First-principles data

Formula & Symmetry & Case & Theory & Remark & E − E(Pmm2 order, 29% unlike pairs) [meV atom⁻¹] \\
\hline
AsIn4NP2 & P-4m2, No. 115 & Pmm2 order with 57% unlike pairs & PBEsol & doubtful: a label or description may not fit the structure that was computed & -3.906 \\